[DFT-HSE06] 4H-silicon carbide [P63mc, no. 186], hydrogen interstitial defect complexed with a vanadium substitutional on silicon, 4H polytype, charge 0, spin 1, on the quasi-cubic site of Si, about Cs symmetry, nucleus: Si with 4 C at 1.84 to 1.93 Å, 2.73 Å from the atom with the most spin, mean of 2 alike: net spin on the atom (in its Voronoi cell) = 0.015 electrons, net s spin on the atom (in its PAW sphere) = 0.004 electrons, net p spin on the atom (in its PAW sphere) = 0.002 electrons, net d spin on the atom (in its PAW sphere) = 0.004 electrons
[rev-vdW-DF2//r2SCAN+rVV10] m-HfO2(-111) fluorinated to 18.3 F per nm², ligand transfer F* + TiCl4 → Cl* + TiFCl3, which hands Cl to a top Hf atom (originally bonded to 5 F and 3 O; already with 2 Cl in place of as many F; already 2.8 Å from its original site), lateral cell area of 1.31 nm² (remark: not checked against measurements; the starting surface has a lower form; the surface is metastable, as it has a lower form): reaction energy (from the separated reactants to the separated products) = 0.27 eV, reaction energy (from the separated reactants to the adsorbed products, before desorption) = 0.69 eV, reaction energy (from the separated reactants to the separated products, in the surface's lowest form found) = -0.04 eV
[DFT-PBEsol] a 3-atom Fe cluster on α-cristobalite SiO2(101) with 4.9 single silanols per nm², lowest form found, unreacted with the surface (remark: the same calculation in r2SCAN+rVV10 missed its lab check; may include a change of the surface itself; rests on an intact structure that is metastable against reacting with the surface): energy to detach one atom as an isolated adatom = 2.39 eV
[r2SCAN ΔSCF on r2SCAN+rVV10 geometries] OH-terminated anatase TiO2(001) (4.7 terminal OH nm⁻²), surface Ti atom (bonded to 6 O; 1.5 Å below the adsorbate-free surface's top heavy atom) beside intact adsorbed MoO2Cl2, coverage = 0.78/nm2 (remark: its lab check passed, but had no case like this; the real surface's full reconstruction is left out; less sure for a transition metal in a compound): core-level Ti 2p3/2 binding-energy shift (relative to the substrate's own line) = -0.14 eV, initial-state part of the Ti 2p3/2 shift (relative to the substrate's own line) = -0.41 eV, final-state (screening) part of the Ti 2p3/2 shift (relative to the substrate's own line) = 0.27 eV